Calculated properties

[LAK on r²SCAN geometries] amorphous-phase InGaZnO4, Ga atom (bonded to 5 O; 2.36 Å from the defect) at interstitial H (charge +1; as a hydroxyl; nearest metals Ga at 2.4 Å, Zn at 2.4 Å, Zn at 2.5 Å, Zn at 2.8 Å and Ga at 2.9 Å) (remark: such values missed their lab check; a learned potential made the glass): ⁷¹Ga quadrupole coupling constant (C_Q) = 10.3 MHz